{"compound": "ordered Sn₀.₂₅Ge₀.₇₅Te", "space_group": "No. 8", "system": "under biaxial strain of -1.5% in the (001) plane", "method": "r2SCAN meta-GGA", "a-axis lattice constant [angstrom]": 7.719, "b-axis length [angstrom]": 4.194, "unit cell dimension c [angstrom]": 14.59, "crystal density [g/cm^3]": 6.104, "average nearest-neighbor distance ⟨d_NN⟩ [angstrom]": 2.837, "shortest Ge–neighbor distance in the first coordination shell [angstrom]": 2.807}
{"compound": "PdNiAg₂", "space_group": "No. 47", "system": "ferromagnetic (001) sheets with alternating magnetization", "method": "DFT (PBE)", "maximum atom-resolved spin moment [Bohr magnetons]": 0.386, "ΔE relative to the ferromagnetic (FM) start [meV per Ni atom]": -0.95}
{"compound": "Pb4S3Se", "space_group": "Cmmm", "system": "+3% biaxial strain in the (001) plane, other dimensions held", "method": "HSE06 hybrid DFT", "calculated band gap [eV]": 0.97}
{"compound": "cubic perovskite barium titanate", "system": "-1.5% strain applied along the [111] axis", "observed": "unstrained BaTiO3 (Pm-3m): band gap = 3.41 eV (thermal gap from high-temperature equilibrium conductivity (above 600 C), conductivity minimum vs PO2)", "method": "DFT-LDA", "calculated band gap [eV]": 1.69}
{"compound": "CdZn₂O₃", "space_group": "No. 44", "system": "under biaxial strain of +0.75% in the (100) plane", "method": "PBE+D4", "volume per atom [A^3/atom]": 13.6}
{"compound": "ordered HfS₀.₅SeTe₀.₅", "space_group": "No. 156", "system": "at 1.5 GPa", "method": "PBE+D3(BJ)", "a-axis lattice constant [angstrom]": 3.679, "unit cell dimension c [angstrom]": 12.08, "crystal density [g/cm^3]": 7.911, "average nearest-neighbor distance ⟨d_NN⟩ [angstrom]": 2.647, "shortest Hf–neighbor distance in the first coordination shell [angstrom]": 2.541, "largest Hf–ligand distance in the first coordination shell [angstrom]": 2.863}
{"compound": "ordered MgS₀.₅Te₀.₅", "space_group": "No. 156", "system": "under biaxial strain of -2% in the (0001) plane", "method": "DFT (PBEsol)", "remark": "without LO-TO splitting", "ω_max(Γ) [cm^-1]": 370}
{"compound": "SiC (silicon carbide)", "space_group": "No. 187", "method": "SevenNet-0 (machine-learned potential)", "relative energy vs. the P63mc polymorph [meV atom⁻¹]": 1166}